DFT results

Q: What does PET-OMAD-S (machine-learned potential) give for Cu1 In1 Se1 Si1 Te3 (#1)?
A: The shear modulus (VRH average) is 19.71 GPa, the isotropic Young's modulus in the Voigt–Reuss–Hill (VRH) scheme is 49.93 GPa, the polycrystalline Poisson's ratio ν (Hill average) is 0.266, the longitudinal wave velocity of the polycrystalline aggregate is 3.300 km s⁻¹, the speed of sound (shear waves, polycrystal) is 1.862 km s⁻¹ and the Debye temperature derived from elastic moduli is 203.4 K.

Task: estimate the PET-OMat-S (machine-learned potential) result for MgPt2Ga (I4/mmm).
Answer: shear modulus (VRH average) 55.14 GPa, isotropic Young's modulus in the Voigt–Reuss–Hill (VRH) scheme 147.3 GPa, elastic stiffness c11 194.8 GPa, elastic stiffness c12 142.6 GPa, elastic stiffness c13 116.1 GPa and elastic stiffness c33 204.0 GPa

Task: estimate the PET-MAD-S 1.6 (machine-learned potential) result for Ge2 Hf1 O8 Sn1 (#65).
Answer: shear modulus (VRH average) 123.2 GPa, isotropic Young's modulus in the Voigt–Reuss–Hill (VRH) scheme 313.3 GPa, polycrystalline Poisson's ratio ν (Hill average) 0.271, longitudinal wave velocity of the polycrystalline aggregate 7.327 km s⁻¹, speed of sound (shear waves, polycrystal) 4.106 km s⁻¹ and Debye temperature derived from elastic moduli 615.5 K

Q: What does PET-OMat-S (machine-learned potential) give for Hf1 Ru1 Sn1 (#216)?
A: The shear modulus (VRH average) is 12.81 GPa, the isotropic Young's modulus in the Voigt–Reuss–Hill (VRH) scheme is 37.17 GPa, the elastic stiffness c11 is 167.1 GPa, the elastic stiffness c12 is 105.3 GPa, the elastic stiffness c44 is 6.43 GPa and the polycrystalline Poisson's ratio ν (Hill average) is 0.451.

Q: What does PET-OMat-S (machine-learned potential) give for Cl1 Co1 O6 Sr1 (#149)?
A: The shear modulus (VRH average) is 50.74 GPa, the isotropic Young's modulus in the Voigt–Reuss–Hill (VRH) scheme is 132.2 GPa, the elastic stiffness c11 is 237.8 GPa, the elastic stiffness c12 is 96.98 GPa, the elastic stiffness c13 is 53.88 GPa and the elastic stiffness c33 is 154.8 GPa.

Task: estimate the PET-OMat-S (machine-learned potential) result for Al5 As1 P3 Sb1 (#160).
Answer: shear modulus (VRH average) 37.63 GPa, isotropic Young's modulus in the Voigt–Reuss–Hill (VRH) scheme 95.51 GPa, elastic stiffness c11 121.1 GPa, elastic stiffness c12 42.65 GPa, elastic stiffness c13 37.78 GPa and elastic stiffness c33 143.1 GPa

Task: estimate the BLYP result for Ir1 Si1 Ta1 (#216).
Answer: shear modulus (VRH average) 79.46 GPa, isotropic Young's modulus in the Voigt–Reuss–Hill (VRH) scheme 210.3 GPa, elastic stiffness c11 275.8 GPa, elastic stiffness c12 160.3 GPa and elastic stiffness c44 98.43 GPa

Q: What does PBEsol give for In2 N5 Sc3 (#12)?
A: The shear modulus (VRH average) is 120.8 GPa, the isotropic Young's modulus in the Voigt–Reuss–Hill (VRH) scheme is 301.4 GPa, the polycrystalline Poisson's ratio ν (Hill average) is 0.247, the longitudinal wave velocity of the polycrystalline aggregate is 7.640 km s⁻¹ and the speed of sound (shear waves, polycrystal) is 4.429 km s⁻¹.

Q: What does MACE-MPA-0 (machine-learned potential) give for Sr2Cu2TiSe5 (C2/m)?
A: The shear modulus (VRH average) is 22.66 GPa, the isotropic Young's modulus in the Voigt–Reuss–Hill (VRH) scheme is 58.21 GPa, the polycrystalline Poisson's ratio ν (Hill average) is 0.284, the longitudinal wave velocity of the polycrystalline aggregate is 3.774 km s⁻¹, the speed of sound (shear waves, polycrystal) is 2.071 km s⁻¹ and the Debye temperature derived from elastic moduli is 240.3 K.

Q: What does PBEsol give for Ge6 O8 Si1 (#216)?
A: The shear modulus (VRH average) is 22.63 GPa, the isotropic Young's modulus in the Voigt–Reuss–Hill (VRH) scheme is 57.30 GPa, the elastic stiffness c11 is 60.25 GPa, the elastic stiffness c12 is 31.16 GPa and the elastic stiffness c44 is 30.43 GPa.

Task: estimate the PET-MAD-S 1.6 (machine-learned potential) result for Cl6 Cs1 Na1 Sn2 (#146).
Answer: shear modulus (VRH average) 2.50 GPa, isotropic Young's modulus in the Voigt–Reuss–Hill (VRH) scheme 6.84 GPa, elastic stiffness c11 13.39 GPa, elastic stiffness c12 8.98 GPa, elastic stiffness c13 6.72 GPa and elastic stiffness c33 8.93 GPa

Task: estimate the r2SCAN result for MnSiAl (P42/mmc) (remark: doubtful).
Answer: shear modulus (VRH average) 82.35 GPa, isotropic Young's modulus in the Voigt–Reuss–Hill (VRH) scheme 200.0 GPa, elastic stiffness c11 263.9 GPa, elastic stiffness c12 -15.36 GPa, elastic stiffness c13 55.19 GPa and elastic stiffness c33 373.3 GPa

Q: What does r2SCAN give for Ca1 Fe4 Mg1 O6 (#12) (remark: doubtful: the cell is unstable against strain in DFT)?
A: The shear modulus (VRH average) is 73.12 GPa, the isotropic Young's modulus in the Voigt–Reuss–Hill (VRH) scheme is 189.6 GPa, the polycrystalline Poisson's ratio ν (Hill average) is 0.297, the longitudinal wave velocity of the polycrystalline aggregate is 7.042 km s⁻¹, the speed of sound (shear waves, polycrystal) is 3.785 km s⁻¹ and the Debye temperature derived from elastic moduli is 576.3 K.

Q: What does PET-OMAD-S (machine-learned potential) give for Na8 S3 Se1 (#221)?
A: The shear modulus (VRH average) is 15.73 GPa, the isotropic Young's modulus in the Voigt–Reuss–Hill (VRH) scheme is 39.89 GPa, the highest Gamma-point phonon wavenumber of the calculated cell is 236.4 cm-1, the alloy formation enthalpy from the Fm3̄m parent compounds Na₂S and Na₂Se is 3.063 meV atom⁻¹, the polycrystalline Poisson's ratio ν (Hill average) is 0.268 and the longitudinal wave velocity of the polycrystalline aggregate is 4.864 km s⁻¹.

Q: What does PET-OMAD-S (machine-learned potential) give for CdIn2SiO6 (R-3)?
A: The shear modulus (VRH average) is 72.57 GPa, the isotropic Young's modulus in the Voigt–Reuss–Hill (VRH) scheme is 188.4 GPa, the elastic stiffness c11 is 307.6 GPa, the elastic stiffness c12 is 143.2 GPa, the elastic stiffness c13 is 61.05 GPa and the elastic stiffness c33 is 272.9 GPa.

Q: What does PET-OMat-S (machine-learned potential) give for Ta1 V4 W1 (#65)?
A: The shear modulus (VRH average) is 23.02 GPa, the isotropic Young's modulus in the Voigt–Reuss–Hill (VRH) scheme is 66.33 GPa, the polycrystalline Poisson's ratio ν (Hill average) is 0.441, the longitudinal wave velocity of the polycrystalline aggregate is 4.506 km s⁻¹, the speed of sound (shear waves, polycrystal) is 1.465 km s⁻¹ and the Debye temperature derived from elastic moduli is 202.8 K.